DFT results

Within PBEsol, Sc4Al3N7 [R3m] is found to have a configurational energy relative to the ordered R-3m structure containing 29% unlike pairs of 0.068 meV per atom.